crystal, space group, system, theory, IP [eV], experimental value
orthorhombic Zn4Si10O23F2 (100), P21212, -, r²SCAN, 6.68, -
monoclinic Cs3TaSb8 (100), C2, -, r2SCAN+rVV10, 3.51, -
BeMoO4, I-4, (100) surface, r²SCAN, 8.73, -
rock-salt PbTe (100), Fm-3m, -, r2SCAN+rVV10, 4.74, PbTe (Fm-3m): ionisation energy = 4.9 eV (photoemission threshold)
tetragonal AgCdSCl (210), P4/mmm, -, r²SCAN, 5.26, -
monoclinic CrVO2(OH)2 (100), C2/m, -, r2SCAN+rVV10, 3.16, -
Cs2NaIrF6, Fm-3m, (111) surface, r²SCAN, 3.28, -
rhombohedral BeGaAsTe (11-20), R3m, -, r2SCAN+rVV10, 5.33, -
tetragonal CaBeO2 (110), I-42d, -, r²SCAN, 4.69, -
orthorhombic ScIrS3 (111), Pnma, -, r²SCAN, 5.37, -
hexagonal BeBCN3 (0001), P63/m, -, r²SCAN, 6.00, -
tetragonal Tl2GaGe3SiBO12 (100), I-4, -, r²SCAN, 6.24, -
tetragonal ZnAlON (100), I41md, -, r²SCAN, 4.49, -
rhombohedral B8AsP (11-20), R3m, -, r2SCAN+rVV10, 5.41, -
trigonal TlAu3S2 (0001), P-3m1, -, PBEsol, 4.72, -
orthorhombic CaZn3O4 (010), Pmn21, -, r²SCAN, 4.47, -
sulvanite Cu3NbTe4, P-43m, (100) surface, r²SCAN, 4.56, -
zinc-blende CdSe (110), F-43m, -, r²SCAN, 5.96, "CdSe (wurtzite, P63mc): ionisation energy = 6.62 eV ((110) face, photothreshold)"
orthorhombic LaOS (100), Cmce, -, r²SCAN, 5.55, -
tetragonal Ag2CuTaS4 (100), P-42m, -, r²SCAN, 4.54, -
TlBiSe2, Fd-3m, (100) surface, r²SCAN, 4.73, -
hexagonal NiMoN2 (11-24), P63/mmc, -, r²SCAN, 4.53, -
rhombohedral TlInSe2 (0001), R-3m, -, r²SCAN, 4.22, -
cubic Zr(SeO3)2 (100), Pa-3, -, r2SCAN+rVV10, 7.28, -